First-principles data

## non-crystalline InGaZnO4, In atom (bonded to 6 O; 3.57 Å from the defect) at interstitial H (charge -1; as H on metal; nearest metals Zn at 1.6 Å, Zn at 1.7 Å, Zn at 3.0 Å, Ga at 3.1 Å and Zn at 3.2 Å)
r²SCAN results
remark: not checked against measurements; a learned potential made the glass; usually not the lowest form at this charge; without the cell's charged background, about 0.2 eV higher per unit of positive charge; with the core hole its sign may differ
initial-state In 1s core-level shift (CLS) from the mean In binding energy in the defect-free film: -0.55 eV
initial-state In 1s core-level binding energy shift relative to the same atom in the defect-free structure: 0.04 eV

## the gas-phase ion-pair formation e⁻ + BMe2(SiCl3) → BMe(SiCl3)⁺ + CH3⁻ + e⁻
CCSD(T)//ωB97X-D3(BJ) results
remark: not checked against measurements
0 K thermochemical threshold energy: 11.26 eV

## bare CoSi2(111), ending in a Si-Co-Si trilayer, S atom (in SH; bonded to H, and to Si and Co of the surface) of reacted H2S (split into SH (on Co and Si) and H (on Co)), coverage 0.91 per nm²
RPBE ΔSCF on r2SCAN+rVV10 geometries results
remark: not checked against measurements; other products may be lower
S 2p3/2 chemical shift from sulfur bonded to 2 H in the free H2S molecule, vacuum-referenced by adding the adsorbate-free surface's work function: -2.55 eV

## tetragonal Na3Hg2 (No. 136), after r2SCAN structural relaxation
r2SCAN + Boltzmann transport with a constant mean free path results
remark: this method missed its lab check; the bands' parts of the mean Hall coefficient nearly cancel, so unequal scattering could change even its sign; so anisotropic that a polycrystal's value can lie far from the mean
n_H(295 K) from the magnitude of the mean Hall coefficient: 1.25 ×10²² cm⁻³
μ_H(295 K) per nm of mean free path: 1.91 cm² V⁻¹ s⁻¹

## amorphous SiO2 with 4.1 OH/nm², band of the symmetric N-C stretch of CH3 bonded to N (mixed with the rock of CH3 bonded to N; one mode per cell) at the reacting site after the step O-H* + O-Hf(C5H5)(NMe2)2* → (O)2Hf(C5H5)(NMe2)* + HNMe2 (earlier: HfCp(NMe2)3 binds at O-H and loses NMe2 as HNMe2), cell covering 1.5 square nanometres
GGA-PBEsol results
remark: such values missed their lab check in r2SCAN+rVV10; one small patch, and a learned potential made the glass; the product may have lower forms
vibrational frequency in the harmonic approximation: 923 cm⁻¹

## Si(111), with one H on each top Si atom, etch step (*Si)SiH2Cl → *SiCl + SiH2(g) (SiH2 leaving), 1.15 nm² cell
RPBE//r2SCAN+rVV10 results
remark: r2SCAN+rVV10 missed its lab check on barriers; a lower path may exist; the products lie above the transition state; the saddle covers only part of the step; the saddle may be that of another motion
kinetic barrier: 2.24 eV
maximum energy increase from any state to any later state along the reaction path, counting desorption: 2.39 eV

## orthorhombic calcium monosilicide (No. 63), off-center Cl on the Si site
RPBE results
remark: not checked against measurements
ΔE_f relative to the most stable Cl site (Ca-rich limit set by E_f = 0 for a native defect): 0.00 eV
ΔE_f relative to the most stable Cl site (Si-rich limit set by E_f = 0 for a native defect): 0.71 eV
defect formation energy relative to the lowest-energy Cl site, with chemical potentials halfway between their extremes: 0.00 eV

## In-Ga-Zn oxide (amorphous, 3:1:2 metal atomic ratio), O atom (bonded to 1 Ga and 3 Zn; 3.10 Å from the defect) at an O vacancy holding one H (charge +1; as H on metal; the missing O was bonded to 1 In, 1 Ga and 2 Zn; nearest metals Ga at 1.7 Å, In at 2.2 Å, Zn at 2.9 Å, Zn at 3.0 Å and Zn at 3.0 Å)
r²SCAN results
remark: not checked against measurements; a learned potential made the glass; includes a lasting rearrangement of the glass; without the cell's charged background, about 0.2 eV higher per unit of positive charge; with the core hole its sign may differ
initial-state O 1s core-level shift (CLS) from the mean O binding energy in the defect-free film: 0.31 eV
initial-state O 1s core-level binding energy shift relative to the same atom in the defect-free structure: -0.08 eV

## chlorine–mercury neutral-atom pair in isolation, lowest electronic state found, classical scattering, repulsive part of the potential, vs. center-of-mass energy
scalar-relativistic ωB97M-V results
remark: not checked against measurements
momentum-transfer cross section at 100 eV: 4.37 Å²
momentum-transfer cross section at 300 eV: 2.71 Å²
momentum-transfer cross section at 1000 eV: 1.48 Å²
momentum-transfer cross section at 3000 eV: 0.759 Å²

## 4H-silicon carbide, substitutional calcium impurity at the silicon site, at a cubic (k) Si lattice site, total spin moment 2 μB in the 0 charge state and 1 μB in the -1 charge state
r²SCAN results
remark: the spin is unsure; such values missed their lab check
lattice relaxation energy in charge state 0, starting from the relaxed structure of charge state -1: 0.28 eV
Huang–Rhys factor S for relaxation in charge state 0 from the geometry of charge state -1: 5.3
effective phonon energy ħΩ in charge state 0, along the 0/-1 configuration coordinate: 41 meV
lattice relaxation energy in charge state -1, starting from the relaxed structure of charge state 0: 0.27 eV
Huang–Rhys factor S for relaxation in charge state -1 from the geometry of charge state 0: 4.9
effective phonon energy ħΩ in charge state -1, along the 0/-1 configuration coordinate: 45 meV

## SiF4 on Si0.5Ge0.5(100)-(2×1):H, one H on every dimer atom, not dissociated, surface concentration 0.82E14 cm-2
r2SCAN+rVV10 results
remark: one random arrangement of the alloy
adsorbate net charge from Bader analysis: -0.05 e
vacuum level shift ΔE_vac due to adsorption: 0.04 eV

## SiCl2CH3* → CH3* + SiCl2* on the Si-terminated ZrSi2(021) surface (c < a < b)
r2SCAN+rVV10//rev-vdW-DF2 results
remark: not checked against measurements
ΔE_r (each adsorbed species calculated separately): -0.32 eV

## dissociative electron attachment to gas-phase MoOBr3 yielding O⁻ and MoBr3
ωB97M-V//ωB97X-D3(BJ) results
remark: not checked against measurements; unsure, as CCSD(T) disagrees
0 K thermochemical threshold energy: 4.38 eV

## non-crystalline Al2Y, quenched from the melt, no thermal motion
PBEsol + Kubo-Greenwood results
remark: the same calculation in r2SCAN missed its lab check on glasses; a learned potential made the glass
residual resistivity ρ_0: 167 uOhm cm

## gaseous Ir(acac)(C4H6), name: (acetylacetonato)(butadiene)iridium
r2SCAN-D4//ωB97X-D3(BJ) results
remark: not checked against measurements
first vertical ionization energy: 7.10 eV
AIE: 6.89 eV
EA (adiabatic): 0.33 eV
vertical electron detachment energy of the anion: 0.49 eV

## HfO2(-111) (monoclinic, fluorinated, 18.3 F/nm²), one impact of a neutral 25 eV Ar atom, incident along the normal, aimed at a point 0.1 Å from the middle of the widest gap between the top atoms, on a line that passes 1.73 Å from F 1.0 Å above the top and 1.85 Å from F 0.3 Å above the top, slab at 0 K, depths below the host's highest atom, negative above it
r2SCAN molecular dynamics results
remark: one trajectory, not a mean
projectile kinetic energy at 1.2 fs: 25.03 eV
projectile kinetic energy at 7.1 fs: 25.01 eV
projectile kinetic energy at 13 fs: 24.61 eV
projectile kinetic energy at 19.1 fs: 22.63 eV
projectile kinetic energy at 25.6 fs: 14.29 eV
projectile kinetic energy at 30.4 fs: 3.56 eV

## asymmetric 61.9° grain boundary (1 -5 5)/(-7 -1 1) (Σ17) in fluorite PtAl2
LAK + Landauer transport results
remark: the same calculation in r2SCAN missed its lab check on pure metals' clean boundaries; may depend on the cell's size; a form of nearly equal energy has another resistance
resistance–area product (RA): 1.32 fΩ m²
average probability that an electron coming from the (1 -5 5) grain is reflected: 53.8 %
average probability that an electron coming from the (-7 -1 1) grain is reflected: 55.6 %
G/A (Landauer): 0.4136 ×10¹⁵ S/m²

## the gas-phase protolysis MoCl5 + N2H4 → Mo(NH2NH)Cl4 + HCl
CCSD(T)//ωB97X-D3(BJ) results
remark: the same calculation in ωB97M-V missed its lab check on transition metals' reaction enthalpies
molar reaction enthalpy Δ_rH at T = 298 K: -63.2 kJ/mol

## the gas-phase dissociation GeHFCl2⁺ → GeFCl2⁺ + H
ωB97M-V//ωB97X-D3(BJ) results
remark: not checked against measurements
fragmentation energy at 0 K: 0.84 eV

## gaseous P(NMe2)3, name: tris(dimethylamino)phosphine
B2GP-PLYP-D3(BJ)//ωB97X-D3(BJ) results
remark: not checked against measurements
first vertical ionization energy: 7.50 eV
AIE: 6.62 eV

## outdiffusion of oxygen at the TaSi2(10-12) surface with Si termination, O areal density 1.0 nm⁻², from the energetically preferred site 2.15–4.3 Å below the surface to that in the top 2.15 Å
rev-vdW-DF2 results
remark: not checked against measurements
overall barrier height excluding zero-point energy: 0.08 eV
ΔZPE‡: -0.01 eV
attempt frequency ν_0 (T = 300 °C): 5.7e+12 s⁻¹

## SiCl4 adspecies on the Si termination of Mo5Si3(110)
optB88-vdW//rev-vdW-DF2 results
remark: the same calculation in rev-vdW-DF2 missed its lab check
surface binding energy of the adsorbate, E_b (negative if bound): -0.51 eV
E_f [HCl(g)/SiH4(g)/H2(g) reference]: -3.77 eV

## chlorine–zinc neutral-atom pair in isolation, ΔE = E_pair − ΣE_atom, lowest electronic state identified
scalar-relativistic r2SCAN results
remark: not checked against measurements
pair potential V(r) at r = 0.2 Å: 9613.5 eV
pair potential V(r) at r = 0.25 Å: 5979.2 eV
pair potential V(r) at r = 0.3 Å: 3855.8 eV
pair potential V(r) at r = 0.35 Å: 2591.3 eV
pair potential V(r) at r = 0.4 Å: 1817.8 eV
pair potential V(r) at r = 0.45 Å: 1325.4 eV

## a bilayer of α-In2Se3 (fourfold side down) on α-In2Se3 (fourfold side up) in AcBbA BcCaB stacking, at +4% biaxial strain, sites lettered from the bottom, anions in capitals
rev-vdW-DF2 results
remark: not checked against measurements; sensitive to the choice of valence shells
interlayer spacing d (between the facing atomic planes): 2.941 Å

## hexagonal tantalum mononitride (No. 187), cobalt diffusion via vacancies, occupying the Ta lattice site, associated with a missing Ta atom
PBEsol on r2SCAN geometries results
remark: not checked against measurements; activation energies built on it missed their lab check
in-plane migration barrier, (001) plane: 3.02 eV
upper bound on the migration barrier for three-dimensional diffusion: 3.92 eV
E_saddle,max (solute hops) − E_min (solute–vacancy pair): 1.52 eV

## interstitial H in amorphous In-Ga-Zn-O with an In:Ga:Zn atomic ratio of 1:1:4, structure 6, 156 atoms per cell, E_F = E_C, μ = ½E(H2)
DD-PBE0 results
remark: a learned potential made the glass; the activation energy is too high, to judge by measurements
E_f + E_m (lowest formation energy, long-range migration barrier), q = +1: 0.63 eV

## Ru(0001), with a quarter layer of O in hcp hollows (2×2), intact adsorbed O2, coverage 0.99 per nm²
r2SCAN on r2SCAN+rVV10 geometries results
remark: at best metastable, as a reacted form is lower
work function Φ of the adsorbate/substrate system: 5.58 eV

## aqueous conversion of [Hg(C2H3O2)(H2O)3]⁺ (roughly trigonal bipyramidal, singlet, ligand bound by 2 carboxyl O) to [Hg(C2H3O2)(H2O)5]⁺ (octahedral, singlet, ligand bound by 1 carboxyl O), balanced by liquid water; ligand, in any protonation state: acetate
PBE0-D3(BJ)/SMD//B3LYP-D4 with no outer waters results
remark: not checked against measurements
standard Gibbs free energy change at 25 °C: 12.7 kJ/mol

## wurtzite-structure Al0.75Sc0.25N with 12.5% cation-site occupancy by zirconium and 4.17% charge-compensating metal-site vacancies, unstressed, disorder represented by a single Al28Sc12Zr6N48 quasirandom cell
r2SCAN+rVV10 results
remark: not checked against measurements
lattice parameter a: 3.333 Å
lattice parameter c: 4.855 Å

## gas-phase dissociative ionization e⁻ + GaMe2(OSiH3) → GaMe(OSiH3) + CH3⁺ + 2 e⁻
PBE0-D3(BJ)//ωB97X-D3(BJ) results
remark: not checked against measurements
0 K thermochemical threshold energy: 13.08 eV

## polar orthorhombic (Pca21) ZrO2 with Gd on 6.25% of the cation sites and compensating vacancies on 1.56% of the O sites, (111) film at -1% biaxial strain, one quasi-random Zr30Gd2O63 cell, uniform polarization reversal with oxygen crossing the cation planes, through Pbcm
r²SCAN results
remark: not checked against measurements
ferroelectric switching energy barrier: 153.7 meV per formula unit
reaction energy of polarization switching, E_final − E_initial, without dopant rearrangement: 23.8 meV per formula unit
P_sp (half the switching charge along c): 67.9 μC/cm2

## CH3I(ads) → CH3(ads) + I(ads) on the Mo(321) surface
harmonic transition-state theory on r2SCAN+rVV10//rev-vdW-DF2 results
remark: the same calculation in rev-vdW-DF2 missed its lab check on barriers
log10(k_f/s⁻¹) at 200 °C: 11.8
log10(k_f/s⁻¹) at 300 °C: 11.9
log10(k_f/s⁻¹) at 400 °C: 12.0
common logarithm of the rate constant of the back reaction in s⁻¹ per site, at 300 °C and unit coverages: -11.4
log10 of the probability of reaction per surface impingement from the gas at 300 °C: 0.0